Computed values

triclinic Co1 O6 Pd1 Sr2 (P-1)
functional: r2SCAN+U
m_h at 7° to [100]: 4.4 mₑ
effective mass of holes at 10° to the ac-plane normal: 11 mₑ
out-of-plane hole effective mass (⊥ ab): 26 mₑ

NaBeVS3 (Cmcm)
functional: r²SCAN
hole eff. mass (a direction): 0.79 mₑ
hole mass parallel to the c-axis: 4.1 mₑ
effective hole mass parallel to b: 6.2 mₑ

triclinic C2 F6 O3 (P-1)
functional: r2SCAN+rVV10
effective hole mass 2° away from the [10−1] direction: 11 mₑ

monoclinic Er1 I6 Tl3 (C2)
functional: r2SCAN+rVV10
effective hole mass parallel to b: 0.48 mₑ
effective mass of holes normal to the (100) plane: 0.58 mₑ
hole mass parallel to the c-axis: 1.4 mₑ